We ran r2SCAN on Os2 P3 Pa3 Rh1 in P3m1 (wavelength: 633, thickness: 10) and found that its lowest plasma energy E_p over electric-field directions is 2.09 eV, its optical reflectance for 633 nm light is 55 %, its LSPR quality factor −ε′/ε″ (λ = 633 nm) is 0.00, its lightness in CIE L*a*b* colour space is 78, its color coordinate a* is 2 and its color coordinate b* is 2.